DFT results

[HISS+SOC] Cs2AgAuS2 (Ama2, orthorhombic) (remark: doubtful: it includes the strain energy of another functional's geometry): energy difference ΔE with respect to the P-6m2 arrangement having 0% dissimilar-atom pairs = -1.661 meV/atom
[PET-OMat-S (machine-learned potential)] K2AgAuS2 (Pmmn): energy difference ΔE with respect to the P-6m2 arrangement having 0% dissimilar-atom pairs = 5.585 meV/atom
[PET-OMAD-S (machine-learned potential)] Cs2Zn2SbP (Pmmn): energy difference ΔE with respect to the P-6m2 arrangement having 0% dissimilar-atom pairs = -37.25 meV/atom
[optB88-vdW] WMoS4 (P-6m2, hexagonal), ordered P-6m2 structure with 50% unlike-atom pairs (remark: doubtful: it includes the strain energy of another functional's geometry): energy difference ΔE with respect to the P-6m2 arrangement having 0% dissimilar-atom pairs = -1.788 meV/atom